First-principles data

DFT-r2SCAN gives ZnCdMg₃₀O₃₂ [P4/mmm] an E_form of -2.86 eV atom⁻¹.
r2SCAN+rVV10 gives VCo₂Se₃ [P2₁/m] a volume per atom of 19.3 Å³/atom.
DFT-r2SCAN gives CsScP2S7 [C2] (temperature: 300, carriers: electrons, doping: 19) a μ_e (AMSET, 300 K, second-best axis) of 6 cm2/V·s, a Fröhlich scattering fraction for electrons in the impurity-free crystal at 300 K of 97 %, an intrinsic electron–polar-phonon scattering rate at 300 K of 402.9 per ps, a μ_e (n = 10¹⁹ cm⁻³, 300 K, AMSET) of 10 cm2/V·s, an electron conductivity σ_n at 300 K (10¹⁹ electrons/cm³, AMSET) of 16 S/cm and an n-type PF_max at 300 K (AMSET, best axis) of 11.9 μW/(cm K²).
RPBE gives the (001) surface of β-MoGe2 [I4/mmm] a hydrogen adsorption energy calculated with the RPBE functional of 0.03 eV, a *OH adsorption energy ΔE from RPBE of -0.03 eV and an E_ads(H) − E_ads(OH) (RPBE) of 0.06 eV.
G0W0@r2SCAN (with r2SCAN's spin-orbit coupling added) gives ordered Mg₀.₅Cd₀.₅Te [P4̄m2] a calculated lowest direct energy gap at the G0W0 level including spin–orbit interaction of 2.59 eV and a calculated minimum direct gap minus fundamental gap from G0W0 with spin-orbit coupling of 0.00 eV.
DFT-r2SCAN gives Zr₄YN₄ [C2/m] a modulus of rigidity (G) of 119 GPa and an E-modulus of 298 GPa.
r2SCANh gives Mo₈AlGa₁₅O₄₈ [Fmm2] a volume per atom of 10.2 Å³/atom.
mBJ predicts that FeMg₃O₄ [C2/m] has a calculated offset of the smallest direct gap above E_g from the modified Becke–Johnson (mBJ) potential of 0.00 eV.
r2SCAN+rVV10 predicts that IrNiSr [Imma] has an E_form of -0.17 eV atom⁻¹.
DFT-r2SCAN gives DyHO [R-3m] a separation between the STH level and the top of the valence band of 1.57 eV and a self-trapped hole (STH) binding energy of 0.418 eV.
r2SCAN+U gives a neutral O vacancy in BaCd2V2O8 [P-3] a change in net spin moment caused by a single vacancy of 0.00 μB.
DFT-r2SCAN predicts that Hg₇Pd₂Cs₃ [I4/mmm] has a magnetic moment of 0.00 μB/atom.